Calculated properties

With HISS, we obtain for the N_O defect in ferroelectric orthorhombic HfO2 (O site surrounded by 4 Hf atoms averaging 2.18 Å away, m_tot(q = +5) = 0 μB, m_tot(q = +4) = 1 μB, q = +4 not in its ground-state configuration) (remark: it has rearranged away from the named sites; one charge is never the lowest (negative U); an unsure charge correction; a lower structure may be missing; such barriers missed their lab check, and real ones can be far lower) a Marcus activation energy for electron capture by the defect in charge state +5 of 0.14 eV, a hole capture barrier Eb (classical, CCD, initial charge state q = +4) of 2.23 eV and an Eb (Marcus), hole capture, q = +4 of 1.42 eV.

With HSE06, we obtain for a nearest-neighbor V_O–V_In pair in c-In2O3 (In site with O coordination number 6 and average bond distance 2.19 Å, supercell moment 1 μB for charge +2, 0 μB for charge +1) (remark: one charge is never the lowest (negative U); a lower electronic state was found; the host also self-traps holes; such barriers missed their lab check, and real ones can be far lower) an Eb (Marcus), hole capture, q = +1 of 0.01 eV.

Calculations on the Se_O defect in monoclinic Ga2O3 (O site with Ga coordination number 4 and average bond distance 2.01 Å, supercell moment 0 μB for charge +6, 1 μB for charge +5) with HISS (remark: it has rearranged away from the named sites; one charge is never the lowest (negative U); an unsure charge correction; the carrier changes its orbital on the way; such barriers missed their lab check, and real ones can be far lower) yield a Marcus activation energy for electron capture by the defect in charge state +6 of 0.11 eV.

With HISS, we obtain for a nearest-neighbor H_i–O_C pair in 4H-SiC (hexagonal C site, spin moment 0 μB in charge state +3 and 1 μB in charge state +2) (remark: one charge is never the lowest (negative U); the pair isn't bound at some charges; other motions may carry the capture; the carrier moves to other atoms on the way, and a lower barrier may exist; one vibration describes it poorly; such barriers missed their lab check, and real ones can be far lower) a Marcus activation energy for electron capture by the defect in charge state +3 of 0.25 eV.

With HSE06, we obtain for a nearest-neighbor H_i–Zr_Si pair in quartz (SiO2) [P3221] (total magnetic moment 0 μB for q = +1 and 1 μB for q = 0) (remark: one charge is never the lowest (negative U); such barriers missed their lab check, and real ones can be far lower) a Marcus activation energy for electron capture by the defect in charge state +1 of 0.12 eV.

With HISS, we obtain for a nearest-neighbor S_Ge–Bi_Ge pair in Ge (total magnetic moment 1 μB for q = 0 and 0 μB for q = -1) (remark: it has rearranged away from the named sites; one charge is never the lowest (negative U); from an extrapolated curve; such barriers missed their lab check, and real ones can be far lower) a Marcus activation energy for electron capture by the defect in charge state 0 of 0.03 eV and an Eb (Marcus), hole capture, q = -1 of 0.25 eV.

With r²SCAN, we obtain for the V_Ti defect in rutile TiO2 (spin-polarized, total moment 1 μB at charge state -1 and 0 μB at charge state -2, not the lowest-energy structure but a metastable one at charge state -2) (remark: one charge is never the lowest (negative U); depends on the cell's size; from an extrapolated curve; such barriers missed their lab check, and real ones can be far lower) a Marcus activation energy for electron capture by the defect in charge state -1 of 0.00 eV.

Calculations on a nearest-neighbor V_O–Mg_Al pair in sapphire (Al2O3) (total magnetic moment 0 μB for q = +1 and 1 μB for q = 0) with DD-r²SCAN (remark: such barriers missed their lab check, and real ones can be far lower) yield a Marcus activation energy for electron capture by the defect in charge state +1 of 1.88 eV, a hole capture barrier Eb (classical, CCD, initial charge state q = 0) of 1.85 eV and an Eb (Marcus), hole capture, q = 0 of 1.68 eV.

Calculations on a nearest-neighbor V_Ga–W_In pair in InGaZnO4 [P2/m] (cation-ordered structure, In site coordinated by 6 O, average distance 2.19 Å, total magnetic moment 2 μB for q = +2 and 1 μB for q = +1) with HISS (remark: such barriers missed their lab check, and real ones can be far lower) yield a Marcus activation energy for electron capture by the defect in charge state +2 of 0.43 eV and an Eb (Marcus), hole capture, q = +1 of 0.00 eV.

With HSE06, we obtain for the Hf_Al defect in AlN (total magnetic moment 0 μB for q = +1 and 1 μB for q = 0) (remark: the carrier changes its orbital on the way; such barriers missed their lab check, and real ones can be far lower) a Marcus activation energy for electron capture by the defect in charge state +1 of 0.02 eV.

With DD-r²SCAN, we obtain for the Bi_In defect in InP (total magnetic moment 0 μB for q = +2 and 1 μB for q = +1) (remark: such barriers missed their lab check, and real ones can be far lower) a Marcus activation energy for electron capture by the defect in charge state +2 of 1.35 eV, a hole capture barrier Eb (classical, CCD, initial charge state q = +1) of 0.01 eV and an Eb (Marcus), hole capture, q = +1 of 0.00 eV.

With HISS, we obtain for C on O's site in hexagonal La2O3 [P-3m1] (net spin 0 μB at charge +4 and 1 μB at charge +3, in a metastable form at charge +4) (remark: one charge is never the lowest (negative U); such barriers missed their lab check, and real ones can be far lower) a Marcus activation energy for electron capture by the defect in charge state +4 of 0.30 eV.

Calculations on the S_O defect in ordered Hf0.5Zr0.5O2 [Pc] (on the O sublattice with 2 Hf and 1 Zr neighbours, average bond length 2.11 Å, total magnetization 1 μB for q = +1 and 0 μB for q = 0) with r²SCAN (remark: one charge is never the lowest (negative U); the host also self-traps holes; such barriers missed their lab check, and real ones can be far lower) yield an Eb (Marcus), hole capture, q = 0 of 0.00 eV.

Calculations on the V_Zr defect in ZrSiO4 [I41/amd] (total magnetic moment 1 μB for q = +1 and 0 μB for q = 0) with HISS (remark: such barriers missed their lab check, and real ones can be far lower) yield a Marcus activation energy for electron capture by the defect in charge state +1 of 2.43 eV and an Eb (Marcus), hole capture, q = 0 of 0.00 eV.

Calculations on a nearest-neighbor H_i–V_N pair in beta-Si3N4 [P63/m] (N site with Si coordination number 3 and average bond distance 1.73 Å, supercell moment 0 μB for charge +2, 1 μB for charge +1) with HSE06 (remark: one charge is never the lowest (negative U); other motions may carry the capture; such barriers missed their lab check, and real ones can be far lower) yield a Marcus activation energy for electron capture by the defect in charge state +2 of 0.82 eV.

With r²SCAN, we obtain for the Be_B defect in hexagonal BN (total magnetic moment 1 μB for q = 0 and 0 μB for q = -1) (remark: such barriers missed their lab check, and real ones can be far lower) an Eb (Marcus), hole capture, q = -1 of 0.12 eV.

Calculations on a nearest-neighbor Si_i–As_Si pair in Si (total magnetic moment 0 μB for q = +3 and 1 μB for q = +2) with HISS (remark: one charge is never the lowest (negative U); the pair isn't bound at some charges; the carrier changes its orbital on the way; other motions may carry the capture; such barriers missed their lab check, and real ones can be far lower) yield a Marcus activation energy for electron capture by the defect in charge state +3 of 0.37 eV.

Calculations on the P_Se defect in ZnSe (total magnetic moment 1 μB for q = 0 and 0 μB for q = -1) with HISS (remark: from an extrapolated curve; such barriers missed their lab check, and real ones can be far lower) yield a Marcus activation energy for electron capture by the defect in charge state 0 of 1.64 eV, a hole capture barrier Eb (classical, CCD, initial charge state q = -1) of 0.02 eV and an Eb (Marcus), hole capture, q = -1 of 0.00 eV.

With r²SCAN, we obtain for the Se_O defect in monoclinic ZrO2 (O site surrounded by 4 Zr atoms averaging 2.21 Å away, m_tot(q = +6) = 0 μB, m_tot(q = +5) = 1 μB, q = +6 not in its ground-state configuration) (remark: it has rearranged away from the named sites; one charge is never the lowest (negative U); an unsure charge correction; the carrier changes its orbital on the way; one vibration describes it poorly; the host also self-traps holes; from an extrapolated curve; such barriers missed their lab check, and real ones can be far lower) an Eb (Marcus), hole capture, q = +5 of 0.56 eV.